Calculations on GeSbTeSe glass (atomic ratio Ge:Sb:Te:Se = 23:29:9:39) with r²SCAN+rVV10 (remark: a learned potential made the glass) yield a density of 5.218 g/cm³, a Young's modulus of 23.4 GPa, a mean coordination of 2.81, a mean bond length of 2.623 Å and a formation energy of -0.0793 eV/atom. With a learned potential, we obtain for GaGeAsTeSe glass (atomic ratio Ga:Ge:As:Te:Se = 10:11.5:24:34.9:19.6) a density of 4.955 g/cm³, a number density of 31.98 atoms/nm³ and a mean coordination of 2.789. With r²SCAN+rVV10, we obtain for amorphous La90Hf10 oxide (remark: a learned potential made the glass) a density of 6.528 g/cm³, a Young's modulus of 80.7 GPa, a mean coordination of the cations of 6.34, a mean bond length of 2.421 Å and a formation energy of -3.68 eV/atom. Calculations on Ga22.9Zn7.1Mg6.2Sn5.4O58.4 glass with r²SCAN+rVV10 (remark: a learned potential made the glass) yield a density of 5.213 g/cm³, a Young's modulus of 109 GPa, a mean coordination of the cations of 4.68, a mean bond length of 1.953 Å and a formation energy of -2.02 eV/atom. With r²SCAN+rVV10, we obtain for Bi13Ta12.4Zr8O66.6 glass (remark: a learned potential made the glass) a density of 7.797 g/cm³, a Young's modulus of 80.1 GPa, a mean coordination of the cations of 5.94, a mean bond length of 2.156 Å and a formation energy of -2.64 eV/atom. With DFT-r2SCAN, we obtain for Fe7Co2B glass (remark: a learned potential made the glass) a density of 7.738 g/cm³, a mean coordination of 12.4, a mean bond length of 2.521 Å and a formation energy of 0.0529 eV/atom. With r²SCAN+rVV10, we obtain for SiTeS glass (atomic ratio Si:Te:S = 19:50:31) (remark: a learned potential made the glass) a density of 3.994 g/cm³, a Young's modulus of 16.8 GPa, a mean coordination of 2.43, a mean bond length of 2.432 Å and a formation energy of -0.238 eV/atom. With r²SCAN+rVV10, we obtain for La17.4Ti9.1Nb8.4O65.2 glass (remark: a learned potential made the glass) a density of 5.392 g/cm³, a Young's modulus of 87.6 GPa, a mean coordination of the cations of 6.43, a mean bond length of 2.263 Å and a formation energy of -3.47 eV/atom. With r²SCAN+rVV10, we obtain for As4Sb3Te3 glass (remark: a learned potential made the glass) a density of 5.680 g/cm³, a Young's modulus of 25.7 GPa, a mean coordination of 2.82, a mean bond length of 2.720 Å and a formation energy of 0.0818 eV/atom. With DFT-r2SCAN, we obtain for NiMoB glass (atomic ratio Ni:Mo:B = 50:24:26) (remark: a learned potential made the glass) a density of 8.668 g/cm³, a mean coordination of 11.8, a mean bond length of 2.455 Å and a formation energy of -0.0709 eV/atom. Calculations on Hf–Si–O–N glass (36.2 at.% Hf, 2.3 at.% Si, 30.8 at.% O and 30.8 at.% N) with r²SCAN+rVV10 (remark: a learned potential made the glass) yield a density of 9.770 g/cm³, a Young's modulus of 170 GPa, a mean coordination of the cations of 5.82, a mean bond length of 2.118 Å and a formation energy of -2.65 eV/atom. With r²SCAN+rVV10, we obtain for amorphous Ge28As22Sb20Te30 (remark: a learned potential made the glass) a density of 5.571 g/cm³, a Young's modulus of 31.4 GPa, a mean coordination of 3.07, a mean bond length of 2.666 Å and a formation energy of 0.0825 eV/atom.